Calculated properties

We ran collision-limit rate theory on PBE0-D3(BJ)//ωB97X-D3(BJ) on the gas-phase ligand exchange SiH3N(CH3)2 + AlI3 → SiH3I + Al(N(CH3)2)I2 (remark: not checked against measurements; no saddle was found, and the real rate may be far lower; the pair may be trapped as a complex) and found that its log10 of an upper limit on the rate constant (cm³ molecule⁻¹ s⁻¹) at 100 °C in the high-pressure limit is -12.0, its log10 of an upper limit on the rate constant (cm³ molecule⁻¹ s⁻¹) at 200 °C in the high-pressure limit is -11.5, its log10 of an upper limit on the rate constant (cm³ molecule⁻¹ s⁻¹) at 300 °C in the high-pressure limit is -11.2 and its log10 of an upper limit on the rate constant (cm³ molecule⁻¹ s⁻¹) at 400 °C in the high-pressure limit is -11.0.
When the gas-phase formation of MoBr3Cl and Al(CH3)2Br from MoBr4 and Al(CH3)2Cl via ligand exchange is calculated with collision-limit rate theory on PW6B95-D3(BJ)//ωB97X-D3(BJ) (remark: not checked against measurements; no saddle was found, and the real rate may be far lower), the log10 of an upper limit on the rate constant (cm³ molecule⁻¹ s⁻¹) at 100 °C in the high-pressure limit is -10.3, the log10 of an upper limit on the rate constant (cm³ molecule⁻¹ s⁻¹) at 200 °C in the high-pressure limit is -10.0, the log10 of an upper limit on the rate constant (cm³ molecule⁻¹ s⁻¹) at 300 °C in the high-pressure limit is -9.9 and the log10 of an upper limit on the rate constant (cm³ molecule⁻¹ s⁻¹) at 400 °C in the high-pressure limit is -9.8.
We ran collision-limit rate theory on CCSD(T)//ωB97X-D3(BJ) on the reaction of CuI with HCOOH to form Cu(HCOO) and HI in the gas phase (remark: the same calculation in ωB97M-V missed its lab check on rates; no saddle was found, and the real rate may be far lower) and found that its log10 of an upper limit on the rate constant (cm³ molecule⁻¹ s⁻¹) at 100 °C in the high-pressure limit is -21.0, its log10 of an upper limit on the rate constant (cm³ molecule⁻¹ s⁻¹) at 200 °C in the high-pressure limit is -18.6, its log10 of an upper limit on the rate constant (cm³ molecule⁻¹ s⁻¹) at 300 °C in the high-pressure limit is -17.0 and its log10 of an upper limit on the rate constant (cm³ molecule⁻¹ s⁻¹) at 400 °C in the high-pressure limit is -15.9.
When the gas-phase formation of Nb(CH3)4Cl and Al(CH3)2Cl from Nb(CH3)3Cl2 and Al(CH3)3 via ligand exchange is calculated with collision-limit rate theory on PBE0-D3(BJ)//ωB97X-D3(BJ) (remark: not checked against measurements; no saddle was found, and the real rate may be far lower; a second search found a slower path, over a saddle), the log10 of an upper limit on the rate constant (cm³ molecule⁻¹ s⁻¹) at 100 °C in the high-pressure limit is -12.1, the log10 of an upper limit on the rate constant (cm³ molecule⁻¹ s⁻¹) at 200 °C in the high-pressure limit is -11.4, the log10 of an upper limit on the rate constant (cm³ molecule⁻¹ s⁻¹) at 300 °C in the high-pressure limit is -11.0 and the log10 of an upper limit on the rate constant (cm³ molecule⁻¹ s⁻¹) at 400 °C in the high-pressure limit is -10.7.